DFT results

Crystal; Symmetry; Functional; net magnetic moment μ [Bohr magnetons per atom]
Li7Sr3Mg3O3F13; P4/nmm; r²SCAN; 0.0